AsMnO<sub>6</sub>Sr<sub>2</sub> (space group I4/m) (at T = 600 K) was studied in r2SCAN+U, where its lattice thermal conductivity (k<sub>L</sub>) equals 2.8 W/(m K), its κ<sub>lat</sub> without phonon-isotope scattering equals 2.8 W/(m K), its phonon thermal conductivity for a grain size of 100 nm equals 2.5 W/(m K), its thermal diffusivity of the lattice equals 0.84 mm²/s, its constant-volume heat capacity equals 3.38 MJ/(m³ K) and its heat-capacity-weighted anharmonic phonon linewidth as a percentage of frequency equals 6.1.
Within r2SCAN meta-GGA, AlMgS<sub>4</sub>Y (space group Imma) (at T = 300 K) is found to have an a-axis lattice thermal conductivity of 6.7 W/(m K), a phonon thermal conductivity along b of 7.1 W/(m K) and a κ<sub>L</sub> along c of 6.0 W/(m K).
Within r2SCAN+rVV10, PrSe3Yb (space group Cmcm) (at 600 K) is found to have a lattice thermal conductivity (k<sub>L</sub>) of 1.1 W/(m K), a κ<sub>lat</sub> without phonon-isotope scattering of 1.1 W/(m K), a phonon thermal conductivity for a grain size of 100 nm of 0.90 W/(m K), a thermal diffusivity of the lattice of 0.67 mm²/s, a constant-volume heat capacity of 1.56 MJ/(m³ K) and a heat-capacity-weighted anharmonic phonon linewidth as a percentage of frequency of 3.4.
C<sub>22</sub>H<sub>12</sub>MnO<sub>8</sub> (space group P-1) (at T = 300 K) was studied in r2SCAN+rVV10, where its lattice thermal conductivity (k<sub>L</sub>) equals 2.1 W/(m K), its κ<sub>lat</sub> without phonon-isotope scattering equals 2.1 W/(m K), its phonon thermal conductivity for a grain size of 100 nm equals 1.9 W/(m K), its thermal diffusivity of the lattice equals 1.3 mm²/s, its constant-volume heat capacity equals 1.71 MJ/(m³ K) and its heat-capacity-weighted anharmonic phonon linewidth as a percentage of frequency equals 7.0.
ordered Hf<sub>0.5</sub>Zr<sub>0.5</sub>O<sub>2</sub> (space group I4<sub>1</sub>/a) (at T = 300 K) was studied in r2SCAN meta-GGA, where its lattice thermal conductivity (k<sub>L</sub>) equals 3.3 W/(m K), its κ<sub>lat</sub> without phonon-isotope scattering equals 3.3 W/(m K), its phonon thermal conductivity for a grain size of 100 nm equals 3.1 W/(m K), its thermal diffusivity of the lattice equals 1.2 mm²/s, its constant-volume heat capacity equals 2.81 MJ/(m³ K) and its heat-capacity-weighted anharmonic phonon linewidth as a percentage of frequency equals 6.7.
Within r2SCAN meta-GGA, AsCa<sub>4</sub>NSe (space group I4mm) (at T = 300 K) is found to have a lattice thermal conductivity (k<sub>L</sub>) of 2.2 W/(m K), a κ<sub>lat</sub> without phonon-isotope scattering of 2.2 W/(m K), a phonon thermal conductivity for a grain size of 100 nm of 1.7 W/(m K), a thermal diffusivity of the lattice of 1.4 mm²/s, a constant-volume heat capacity of 1.63 MJ/(m³ K) and a heat-capacity-weighted anharmonic phonon linewidth as a percentage of frequency of 4.9.
reedmergnerite (BNaO<sub>8</sub>Si<sub>3</sub>) (at T = 300 K) was studied in r2SCAN meta-GGA, where its a-axis lattice thermal conductivity equals 4.2 W/(m K), its phonon thermal conductivity along b equals 4.0 W/(m K) and its κ<sub>L</sub> along c equals 3.8 W/(m K).
Ca<sub>5</sub>MnSe<sub>6</sub> (space group C2/m) (at T = 600 K) was studied in r2SCAN+rVV10, where its lattice thermal conductivity (k<sub>L</sub>) equals 2.1 W/(m K), its κ<sub>lat</sub> without phonon-isotope scattering equals 2.1 W/(m K), its phonon thermal conductivity for a grain size of 100 nm equals 1.6 W/(m K), its thermal diffusivity of the lattice equals 1.3 mm²/s, its constant-volume heat capacity equals 1.65 MJ/(m³ K) and its heat-capacity-weighted anharmonic phonon linewidth as a percentage of frequency equals 6.1.